First-principles data

compound  system  method  remark  result
Co/Si-terminated CoSi(100) with adsorbed SiFI  -  rev-vdW-DF2  -  net Bader charge on the adsorbate 0.03 e; work function change on adsorption (one adsorbate per 1.17 nm²) 0.21 eV; highest harmonic wavenumber of the adsorbate 803 cm-1
bare CoSi2(111), ending in a Si-Co-Si trilayer  C atom (bonded to 2 H, C and S) of intact adsorbed EtSH, coverage 0.91 per nm²  RPBE ΔSCF on r²SCAN+rVV10 geometries  not checked against measurements  core-level C 1s binding-energy shift (relative to C bonded to 2 H, C and S in gaseous EtSH, after adding the adsorbate-free surface's work function) -1.56 eV
low-density amorphous InGaZnO4 (5.53 g/cm³)  Ga atom (bonded to 4 O at 1.84 to 1.85 Å), undefected host, quenched structure no. 3  r²SCAN with semicore states  such values missed their lab check; a learned potential made the glass  quadrupole coupling C_Q of ⁷¹Ga 13.6 MHz
a free-standing (210) film of 5 cation layers cut from antipolar orthorhombic (Pbca) ZrO2  indexed on a 10.1 × 5.3 × 5.1 Å cell, bare  r²SCAN+rVV10  not checked against measurements  spacing between cation layers 1 and 2 (counted from the face with the higher vacuum level) 1.862 Å; spacing between cation layers 2 and 3 (counted from the face with the higher vacuum level) 1.624 Å; spacing between cation layers 3 and 4 (counted from the face with the higher vacuum level) 2.189 Å; spacing between cation layers 4 and 5 (counted from the face with the higher vacuum level) 1.321 Å